Compound  Space group  System  Functional  Remark  Result
B₃CCr₈  C2  -  PBEsol+DMFT  -  highest long-lived on-site d-electron moment in the paramagnetic (PM) phase 0.204 μ_B; largest instantaneous d-electron local moment 1.912 μ_B; quasiparticle mass enhancement 1.242
Sr6NbO8  Fm-3m  -  PBEsol+DMFT  -  highest long-lived on-site d-electron moment in the paramagnetic (PM) phase 0.857 μ_B; largest instantaneous d-electron local moment 1.466 μ_B
Fe₃Mn₂Ni₂Pd₃  P4mm  -  PBEsol+DMFT  not the ground state  highest long-lived on-site d-electron moment in the paramagnetic (PM) phase 3.737 μ_B; largest instantaneous d-electron local moment 3.853 μ_B
tricobalt nitride  P6₃22  Al-for-Co substitution, 1 in 18  PBEsol+DMFT  -  highest long-lived on-site d-electron moment in the paramagnetic (PM) phase 0.674 μ_B; largest instantaneous d-electron local moment 1.589 μ_B
cubic Laves phase Co₂Ti  -  Ge-for-Co substitution, 1 in 16  PBEsol+DMFT  -  highest long-lived on-site d-electron moment in the paramagnetic (PM) phase 0.264 μ_B; largest instantaneous d-electron local moment 1.636 μ_B
NbS₂Se₂Sn  P3̄m1  Al-for-Sn substitution, 1 in 4  PBEsol+DMFT  -  highest long-lived on-site d-electron moment in the paramagnetic (PM) phase 0.154 μ_B; largest instantaneous d-electron local moment 1.700 μ_B
NiSn₄ (100)  P4/nbm  6.3 Å film  PBEsol+DMFT  -  highest long-lived on-site d-electron moment in the paramagnetic (PM) phase 0.038 μ_B; largest instantaneous d-electron local moment 0.949 μ_B; quasiparticle mass enhancement 1.072
Sc2CrPt9  P4/mmm  Mn substituting for Sc, 1 in 4  PBEsol+DMFT  -  highest long-lived on-site d-electron moment in the paramagnetic (PM) phase 3.957 μ_B; largest instantaneous d-electron local moment 4.058 μ_B
Ge₂Rh₂Tb (100)  I4/mmm  6.1 Å film  PBEsol+DMFT  -  highest long-lived on-site d-electron moment in the paramagnetic (PM) phase 0.062 μ_B; largest instantaneous d-electron local moment 1.193 μ_B; quasiparticle mass enhancement 1.056
H4CuBO4Cl  P4/n  Al substituting for B, 1 in 4  PBEsol+DMFT  -  highest long-lived on-site d-electron moment in the paramagnetic (PM) phase 0.898 μ_B; largest instantaneous d-electron local moment 0.954 μ_B
CuMn2Se4  I41/amd  -  PBEsol+DMFT  -  highest long-lived on-site d-electron moment in the paramagnetic (PM) phase 3.622 μ_B; largest instantaneous d-electron local moment 3.793 μ_B
AlAs₄In₃  Cm  Ti-for-Al substitution (site 2 of 2), 1 in 6  PBEsol+DMFT  -  highest long-lived on-site d-electron moment in the paramagnetic (PM) phase 1.010 μ_B; largest instantaneous d-electron local moment 1.614 μ_B
MoNbW₄  C2/m  -  PBEsol+DMFT  -  highest long-lived on-site d-electron moment in the paramagnetic (PM) phase 0.000 μ_B; largest instantaneous d-electron local moment 1.718 μ_B; quasiparticle mass enhancement 1.028
Mn3PtS8  R-3m  sheet, 1 layer  PBEsol+DMFT  -  highest long-lived on-site d-electron moment in the paramagnetic (PM) phase 3.192 μ_B; largest instantaneous d-electron local moment 3.419 μ_B
In₄MnRh₅  P4/mmm  -  PBEsol+DMFT  -  highest long-lived on-site d-electron moment in the paramagnetic (PM) phase 3.969 μ_B; largest instantaneous d-electron local moment 4.072 μ_B
sigma-Ni2P2O7  P21/c  neutral O vacancy (site 1 of 4), 44-atom cell  PBEsol+DMFT  not the ground state  highest long-lived on-site d-electron moment in the paramagnetic (PM) phase 1.904 μ_B; largest instantaneous d-electron local moment 1.930 μ_B
C₇Ta₅V₂  R3̄m  N-for-C substitution (site 3 of 4), 4.76% N  PBEsol+DMFT  -  highest long-lived on-site d-electron moment in the paramagnetic (PM) phase 0.216 μ_B; largest instantaneous d-electron local moment 1.782 μ_B
Fe3Co4Ga  P4/mmm  neutral Fe vacancy (site 3 of 3), 32-atom cell  PBEsol+DMFT  -  highest long-lived on-site d-electron moment in the paramagnetic (PM) phase 2.535 μ_B; largest instantaneous d-electron local moment 2.760 μ_B
Ni₇Pt₅  C2/m  -  PBEsol+DMFT  -  highest long-lived on-site d-electron moment in the paramagnetic (PM) phase 0.403 μ_B; largest instantaneous d-electron local moment 1.060 μ_B; quasiparticle mass enhancement 1.895
TbMn2Si2  I4/mmm  -  PBEsol+DMFT  not the ground state  highest long-lived on-site d-electron moment in the paramagnetic (PM) phase 1.805 μ_B; largest instantaneous d-electron local moment 2.533 μ_B
RhCo3Ni2Al6  Fmmm  Ag substituting for Ni, 1 in 4  PBEsol+DMFT  -  highest long-lived on-site d-electron moment in the paramagnetic (PM) phase 0.403 μ_B; largest instantaneous d-electron local moment 1.372 μ_B
FeCo2B  -  (010) film, about 10 Å thick  PBEsol+DMFT  -  highest long-lived on-site d-electron moment in the paramagnetic (PM) phase 1.883 μ_B; largest instantaneous d-electron local moment 2.383 μ_B
MnO₈SbSn₂  Cmmm  neutral vacancy on the O sublattice (next to 1 Mn, 1 Sb and 1 Sn), 24-atom cell  PBEsol+DMFT  -  highest long-lived on-site d-electron moment in the paramagnetic (PM) phase 3.905 μ_B; largest instantaneous d-electron local moment 3.980 μ_B
S₈Ta₂VW  Imm2  -  PBEsol+DMFT  -  highest long-lived on-site d-electron moment in the paramagnetic (PM) phase 0.336 μ_B; largest instantaneous d-electron local moment 1.814 μ_B